Formula  Space group  Case  Theory  Remark  Result
cobalt aluminide  Pm-3m, #221  freestanding [100]-oriented nanowire, 1.74 nm in diameter,, wire stoichiometry Al30Co30, 60-atom 1D unit cell, alternative spin state, summed moment 0 μB/cell, max. local moment 1.51 μB  RPBE on rescaled PBEsol geometries  -  relative energy per cell of 60 atoms (reference spin state: largest moment 1.51 μB, sum of moments 0 μB) 0.003 eV
one F atom filling a single Ti vacancy 3.8 Å beneath the Si/Ti-terminated (0001) facet of Ti5Si3  -  fluorine relaxes away from the ideal site  rev-vdW-DF2  this method missed its lab check on pure metals  formation energy of substitutional F on the Ti site relative to HF(g) − 1/2 H2(g) and Ti(s) 3.40 eV
polar orthorhombic (Pca21) HfO2 with Sc on 12.5% of the cation sites and compensating vacancies on 3.12% of the O sites  -  stress-free, one quasi-random Hf28Sc4O62 cell, single domain, axis 1 the long one and 3 along the polarization as counted from fluorite  r2SCAN  not checked against measurements  C44 81 GPa; C55 75 GPa; C66 111 GPa
MoAl3  C2/m, #12  -  rev-vdW-DF2  -  shortest Al-Al interatomic distance 2.635 Å; nearest Al–Mo separation 2.571 Å